Crystal  Symmetry  System  Theory  Remark  Result
amorphous SiO2 with 4.1 × 10¹⁴ OH groups/cm²  -  reaction O-H* + O-GeBr3* → (O)2GeBr2* + HBr (later ligand exchange; following O-H* + GeBr4 → O-GeBr3* + HBr; the grafted Ge is bonded to one O of the surface), 1.45 nm² supercell  r2SCAN+rVV10  one patch of a glass that a learned potential made  highest occupied level of the slab (after the step, with any gaseous product gone, relative to vacuum) -8.10 eV; lowest unoccupied level of the slab (after the step, with any gaseous product gone, relative to vacuum) -3.34 eV; change in the cell's outward dipole (after the step, with any gaseous product gone, from the surface before the step) -0.07 e Å
diamond cubic Si  Fd-3m, No. 227  defect pair of the Cu interstitial and Ge on a lattice site (Cu_i–Ge_Si), charge 0, spin 1/2, about C2v symmetry, nucleus: Cu with 9 Si at 2.42 to 2.76 Å and 1 Ge at 2.79 Å, part of the defect and with the most spin  DD-PBE0 on HSE06 geometries  transition-metal guests' couplings missed their lab check; probably depends on the cell's size  isotropic ⁶³Cu hyperfine coupling a 1418 MHz; axial ⁶³Cu hyperfine coupling b (A∥ = a + 2b) -0.25 MHz
a-In–Ga–Zn–O with cation ratio In:Ga:Zn = 1:3:6  -  Ga atom (bonded to 4 O; 3.95 Å from the defect) at interstitial H (charge +1; as a hydroxyl; nearest metals Zn at 2.5 Å, Zn at 2.5 Å, Zn at 2.6 Å, Ga at 3.1 Å and In at 3.6 Å)  r2SCAN  such values missed their lab check; a learned potential made the glass; includes a lasting rearrangement of the glass  quadrupole coupling C_Q of ⁷¹Ga 15.3 MHz; field-gradient asymmetry η 0.17
monoclinic HfO2  -  defect pair of Hf-site Zr and Hf-site Sn (ZrHf–SnHf), charge -1, spin 1/2, about C1 symmetry, nucleus: O with 3 Hf at 2.10 to 2.21 Å and 1 Sn at 2.35 Å, 2.35 Å from the atom with the most spin  DD-PBE0 on HSE06 geometries  this charge is never the stable one  isotropic ¹⁷O hyperfine coupling a -60.5 MHz; axial ¹⁷O hyperfine coupling b (A∥ = a + 2b) -6.17 MHz; quadrupole coupling eQVzz/h of ¹⁷O -1.41 MHz; net spin on the atom (in its Voronoi cell) 0.056 electrons
amorphous In-Zn oxide (In:Zn = 2:1)  -  O atom (bonded to 4 Zn; 3.10 Å from the defect) at two interstitial H from a split H2 (charge 0; as one H on metal and a hydroxyl; the metals nearest to either H are Zn at 1.6 Å, Zn at 1.7 Å, In at 2.6 Å, Zn at 2.6 Å and In at 2.6 Å)  LAK on r2SCAN geometries  such values missed their lab check; a learned potential made the glass  quadrupole coupling C_Q of ¹⁷O 2.36 MHz
gaseous TeCl(NEt2)⁺  -  doublet, cation of: chloro(diethylamido)tellurium  ωB97X-D3(BJ)  the ion is at best metastable  Te-Cl distance 2.266 Å; Te-N distance 1.956 Å; Cl-Te-N angle 98 degrees
short-circuited Ir(001)/KNbO3(001)/Ir(001) capacitor with a tetragonal P4mm film  -  16 cation layers, NbO2-terminated bottom and KO-terminated top, fcc Ir strained to match the film, abrupt interfaces, single domain, polarization up after spontaneous reversal from down  HSE06 band edges on the r2SCAN+rVV10 line-up  this method missed its lab check; sensitive to the k-mesh; a band edge is near the Fermi level in r2SCAN+rVV10, so carriers may spill into the film  electron barrier (interface that the polarization points away from) 0.46 eV; electron barrier (interface that the polarization points toward) 0.17 eV; hole barrier (interface that the polarization points away from) 2.46 eV; hole barrier (interface that the polarization points toward) 2.74 eV
clean Al(111) surface after addition of 10.9 H/nm²  -  recoil ejection of AlH from the surface, outward normal recoil direction for the entire AlH unit, held by 3 Al-Al and 3 Al-H bonds to the surface, Al 1.58 Å below the uppermost atom, 0.83 nm² slab at 0 K  PBEsol on r2SCAN geometries  the same calculation in r2SCAN missed its lab check on differences between elements' cohesive energies  frozen-atom removal energy (to take neutral AlH far away with every atom frozen) 4.52 eV
loss of one F atom from adsorbed SiF(CH3)2 to the Pt(111) surface, leaving Si(CH3)2* and F*  -  -  rev-vdW-DF2  -  Si-F distance in the transition state (breaking bond) 2.64 Å; magnitude of the transition state's imaginary frequency (rigid slab) 111 cm-1; net Bader charge on the adsorbate in the transition state 0.45 e; zero-point correction to the forward barrier -0.05 eV
a-In–Ga–Zn–O with cation ratio In:Ga:Zn = 3:1:1  -  In atom (bonded to 5 O; 3.98 Å from the defect) at interstitial H (charge -1; as H on metal; nearest metals Zn at 1.6 Å, In at 2.0 Å, In at 2.7 Å, Ga at 3.1 Å and In at 3.4 Å)  r2SCAN  such values missed their lab check, which had only other elements; a learned potential made the glass; usually not the lowest form at this charge  quadrupole coupling C_Q of ¹¹⁵In 318 MHz; field-gradient asymmetry η 0.41
Ga3AlP4  P-43m  interstitial C, an ordered alloy  r2SCAN with HSE06 band edges  a lower state may be missing  transition level above valence band (+1/0) 0.68 eV; transition level below conduction band (+1/0) 1.61 eV; transition level above valence band (0/-1) 1.45 eV; transition level below conduction band (0/-1) 0.84 eV
a-Ga2O3  -  O atom (neighbours Ga at 1.75 Å (which has 4 O), Ga at 1.82 Å (3 O); 2.9 Å from the defect) at an O vacancy holding one H (charge -1; as H on metal; the missing O was bonded to 3 Ga; nearest metals Ga at 1.9 Å, Ga at 1.9 Å, Ga at 2.0 Å, Ga at 2.6 Å and Ga at 3.2 Å)  r2SCAN  not checked against measurements; a learned potential made the glass; metals trap two of the electrons; without the cell's charged background, about 0.2 eV higher per unit of positive charge; with the core hole its sign may differ  initial-state O 1s binding-energy shift (relative to its element's mean in the defect-free film) -0.72 eV; initial-state O 1s binding-energy shift (relative to the same atom without the defect) -0.98 eV
amorphous In-Ga oxide (In:Ga = 1:2)  -  O atom (bonded to 2 In and 1 Ga; 2.30 Å from the defect) at interstitial H (charge +1; as a hydroxyl; nearest metals Ga at 2.4 Å, In at 2.6 Å, Ga at 3.1 Å, Ga at 3.2 Å and In at 3.2 Å)  HSE06 on r2SCAN geometries  such values missed their lab check; a learned potential made the glass; includes a lasting rearrangement of the glass  quadrupole coupling C_Q of ¹⁷O 5.86 MHz
CuAu-type In0.5Ga0.5As  -  defect pair of the H interstitial and Ga-site Be (H_i–Be_Ga), In and Ga in alternate (001) planes (the real alloy is mostly random), charge 0, Cs symmetry, local vibrational mode: the highest of 6, mainly a stretch of As-H  r2SCAN  the cell may be too small  anharmonic fundamental wavenumber (along this mode alone) 1947 cm-1; anharmonic first-overtone wavenumber 3823 cm-1; anharmonic fundamental wavenumber (with D in place of H) 1402 cm-1; anharmonic H/D wavenumber ratio 1.388; anharmonic change of the wavenumber (from the harmonic one) -4.5 %
SiHI2 adsorbed on the Si-terminated Mo3Si(110) surface pre-covered by 14.8 F nm⁻²  -  surface cell area 1.35 nm²  rev-vdW-DF2  this method missed its lab check on clean surfaces; the surface itself rearranges; the layer rearranges into a higher form than its reference, and a lower one may exist; an adsorbed state may be short-lived; the layer has a lower arrangement that the search missed; may include a further rebuilding of the surface  change in adsorption energy from the clean surface (positive if weaker) 1.88 eV
monoclinic ZrO2  -  defect pair of Zr-site Si and O-site Cl (SiZr–ClO), charge +1, on the O site with 3 Zr at 2.05 to 2.16 Å, atom: Si with 5 O at 1.71 to 1.86 Å and 1 Cl at 2.32 Å, part of the defect  r2SCAN  -  Bader charge of Si (ground state) 3.17 e
a-InGaZnO4 with OH coverage of 6.9 nm⁻²  -  C atom (in C5H14NOSn; bonded to 3 H and C; one of 2 alike) of the adsorbed product of the step O-Sn(iPr)(NMe2)2* + H2O → O-Sn(iPr)(NMe2)(OH)* + HNMe2 (earlier: Sn(iPr)(NMe2)3 binds at O-H and loses NMe2 as HNMe2), surface coverage 0.86 nm⁻²  HSE06 ΔSCF on r2SCAN+rVV10 geometries  its lab check passed, but had no case like this; one small patch, and a learned potential made the glass; the surface is metastable, as it has a lower form; the product may have lower forms  core-level C 1s binding energy (from the vacuum level of the adsorbate-free surface, calibrated to one measured line) 290.00 eV
Ta2C  P-3m1, No. 164  O interstitial (O_i), lowest-energy site, O coordinated by 4 Ta, relative to gas-phase O2  r2SCAN  not checked against measurements  solution energy (without zero-point energy) -2.29 eV; solution energy (with zero-point energy) -2.21 eV
bixbyite In2O3  Ia-3, No. 206  defect pair of O-site N and In-site Al (NO–AlIn), charge 0, C1 symmetry, atom: the defect's Al, with 5 O and 1 N as neighbours  r2SCAN  -  single-atom (Einstein) wavenumber (stiffest axis, with all other atoms held) 406 cm-1; single-atom (Einstein) wavenumber (middle axis, with all other atoms held) 345 cm-1; single-atom (Einstein) wavenumber (softest axis, with all other atoms held) 308 cm-1
α-GaN  -  defect pair of Ga-site Ca and Ga-site Ca (CaGa–CaGa), charge -1, spin 1/2, about Cs symmetry, nucleus: N with 2 Ga at 1.91 Å and 2 Ca at 2.24 to 2.29 Å, with the most spin  r2SCAN on HSE06 geometries  -  quadrupole coupling eQVzz/h of ¹⁴N 4.73 MHz; net spin on the atom (in its Voronoi cell) 0.762 electrons
B at an Ru site in a-Ru50Zr50  -  mean value over the sites sampled  RPBE on r2SCAN geometries  the same calculation in r2SCAN missed its lab check; a learned potential made the glass; only 1 site gave a value; sites were chosen for an easy hop of the host's atom  activation energy of the vacancy hop relative to Ru's own (barrier difference less binding) 0.45 eV
amorphous In-Ga-Zn oxide (In:Ga:Zn = 1:2:1)  -  Ga atom (bonded to 4 O; to 5 O without the defect; 2.81 Å from the defect) at interstitial H (charge -1; as H on metal; nearest metals Ga at 1.5 Å, Ga at 2.6 Å, Ga at 2.8 Å, Ga at 3.4 Å and Zn at 3.4 Å)  LAK on r2SCAN geometries  such values missed their lab check; a learned potential made the glass; usually not the lowest form at this charge; includes a lasting rearrangement of the glass  quadrupole coupling C_Q of ⁷¹Ga 23.4 MHz
clean Mo(110) surface after addition of 14.3 F/nm²  -  recoil ejection of F from the surface, fluorine at the very top of the slab, attached through 2 F–Mo bonds, recoiling perpendicularly outward, 0 K, 0.84 nm² cell  r2SCAN+rVV10 on r2SCAN geometries  the same calculation in r2SCAN missed its lab check on differences between elements' cohesive energies  frozen-atom removal energy (to take neutral F far away with every atom frozen) 5.27 eV
non-passivated (11-20) surface of 4H-SiC  -  C atom (in C2H5S; bonded to 2 H, C and S) of reacted EtSH (split into C2H5S (on Si) and H (on C)), surface coverage 0.93 nm⁻²  PBEsol ΔSCF on r2SCAN+rVV10 geometries  not checked against measurements; other products may be lower  core-level C 1s binding-energy shift (relative to C bonded to 2 H, C and S in gaseous EtSH) -1.46 eV
single Rh adatom on TiN(111), with a full layer of O in the places of the next N, and H on one O in three  -  -  rev-vdW-DF2  the same calculation in r2SCAN+rVV10 missed its lab check on metal adatoms; a lower site may have been missed; the adatom is metastable, as it's lower once it enters or rearranges the surface; it has partly or wholly broken a bond of the surface; an idealized termination  adsorption energy from the free atom (negative if bound) -2.923 eV
bimolecular gas-phase abstraction step O + Pt(CH3)2(CO)2 → Pt(CH2)(CH3)(CO)2 + OH  -  -  ωB97X-D3(BJ)  -  C-H distance (reacting bond in the first reactant) 1.10 Å; C-H Mayer bond order (reacting bond in the first reactant) 0.95; Hirshfeld charge on the Pt in the first reactant 0.27 e; Hirshfeld charge on the C at the reaction site in the first reactant -0.26 e
(0001) surface of β-Si3N4 bearing 6.0 NH2 and 6.0 NH per square nanometer  -  band of the symmetric N-H stretch of NH2 bonded to Hf and Si (one mode per cell) at the reacting site after the step N-Hf(NH2)(NMe2)2* + NH3 → N-Hf(NH2)2(NMe2)* + HNMe2 (earlier: Hf(NMe2)4 binds at N-H and loses NMe2 as HNMe2, then NH3 replaces the grafted group's NMe2 with NH2, releasing HNMe2), cell area 1.5 nm²  r2SCAN+rVV10  the product may have lower forms  mean length of the stretching bonds 1.016 Å; Cartesian force constant between the bond's two atoms (along the bond) 40.2 eV/Å²
MgO  Fm-3m  interstitial H, net spin 1 μB at charge 0 and 0 μB at charge -1  DD-r2SCAN + one-dimensional multiphonon theory with HSE06 coupling  one charge is never the lowest (negative U); such values missed their lab check badly, and real capture can be far faster  direct multiphonon capture cross-section at 300 K (electron capture at charge 0) 4e-15 cm²
shorted capacitor of tetragonal (P4mm) BaTiO3 (001) on SrO-ended SrRuO3(001) and under Au(001)  -  17 cation planes, TiO2-terminated, cubic perovskite SrRuO3 and fcc Au electrodes strained to the film, abrupt single-domain model, P down, away from the top interface  r2SCAN+rVV10  the same calculation in HSE06 missed its lab check; sensitive to the k-mesh; a band edge is near the Fermi level in r2SCAN+rVV10, so carriers may spill into the film  electron barrier (interface that the polarization points away from) 0.17 eV; electron barrier (interface that the polarization points toward) 0.16 eV; hole barrier (interface that the polarization points away from) 2.06 eV; hole barrier (interface that the polarization points toward) 2.07 eV
indium zinc oxide (amorphous, 1 In per 1 Zn)  -  In atom (with a share of the trapped electrons; neighbours O at 2.14, 2.18, 2.25 and 2.38 Å; nearest metal In at 3.00 Å; 1.71 Å from the defect) at an O vacancy with one H 2.2 Å away (charge -1; as H on metal; the missing O was bonded to 2 In and 1 Zn; the metals nearest to the vacant site are Zn at 1.7 Å, In at 1.7 Å, In at 1.9 Å, Zn at 3.1 Å and Zn at 3.5 Å)  LAK ΔSCF on r2SCAN geometries  not checked against measurements; a learned potential made the glass; it may ionize in a larger cell; metals trap two of the electrons, and in HSE06 such forms are almost never as stable as charge +1; without the cell's charged background, about 0.2 eV higher per unit of positive charge  core-level In 3d binding-energy shift (relative to its element's mean in the defect-free film) -0.44 eV
WCl5 on a suspended single layer of WSe2  -  associative (non-dissociative) adsorption at 0.66 nm⁻²  r2SCAN+rVV10  the gap nearly closes, so it's sensitive to the cell and method  deformation energy of the surface 0.00 eV; deformation energy of the adsorbate 0.00 eV; interaction energy of the deformed adsorbate and surface -0.49 eV; nonlocal dispersion term of the adsorption energy -0.36 eV; zero-point energy change on adsorption 0.01 eV; highest harmonic wavenumber of the adsorbate 419 cm-1
Ta2N  P-31m, No. 162  Os diffusion via vacancies, at a Ta lattice site with a paired Ta vacancy, rich limits bounded by the pure elements or by spontaneously forming vacancies, no competing compounds included  r2SCAN  this method missed its lab check; diffusion in real samples may be far faster  activation energy of diffusion with equilibrium vacancies (Ta-rich) 5.32 eV; activation energy of diffusion with equilibrium vacancies (N-rich) 3.78 eV